DFT results

BiSbS3, sheet, +0.8% biaxial strain in its plane
functional: LDA
remark: without LO-TO splitting
highest Γ-point phonon frequency: 276 1/cm